First-principles data

* Bi3(TeO6)(BO3) in P6_3, No. 173: r2SCAN excess energy of the non-polar reference phase over the polar crystal 540 meV atom⁻¹
* WMo2S6 in P3m1, No. 156: r²SCAN+rVV10 excess energy of the non-polar reference phase over the polar crystal 98.1 meV atom⁻¹
* BaZnTe2O7 in Ama2, No. 40: r2SCAN excess energy of the non-polar reference phase over the polar crystal 184 meV atom⁻¹